{"formula": "V5Ru6Si", "sg": "Cmmm, no. 65", "case": "neutral point defect Va_{V} (next to 8 Ru), 36-atom cell, from the pure elements", "xc": "MACE-MPA-0 (machine-learned potential)", "formation energy [eV]": 1.30}
{"formula": "C3N2H4I", "sg": "C2/m, no. 12", "case": "2D slab, 2 layers", "xc": "HSE06+D3", "height between the outermost atoms [Å]": 4.384, "mean spacing of the layers [Å]": 3.304}
{"formula": "Ni8PtSi3", "sg": "P1, no. 1", "case": "close pair", "xc": "HSE06 hybrid DFT", "remark": "doubtful: it includes the strain energy of another functional's geometry", "interaction energy of the pair (negative for attraction) [eV]": -0.298}
{"formula": "In4AlP3Sb2", "sg": "Imm2", "xc": "evGW@r2SCAN", "calculated band gap [eV]": 1.01}
{"formula": "Sr2PtPd3Si4", "sg": "C222", "case": "neutral Pd vacancy (4-fold site), 30-atom cell", "xc": "r2SCAN meta-GGA", "mean outward shift of the defect site's first shell of neighbours [Å]": -0.031, "largest shift of a host atom [Å]": 0.123}
{"formula": "VCr4Al(101) surface", "sg": "P4/mmm, no. 123", "case": "5.5 Å film", "xc": "SevenNet-l3i5 (machine-learned potential)", "surface energy [J/m2]": 2.78}
{"formula": "Cu6InSn(11-20) surface", "sg": "P-6m2, no. 187", "case": "13.6 Å film", "xc": "BEEF-vdW", "density of states within about 0.2 eV of the Fermi level [states/eV per atom]": 0.344}
{"formula": "NaCaNi4In4", "sg": "P-1, no. 2", "xc": "DFT (PBEsol)", "bulk modulus [GPa]": 67}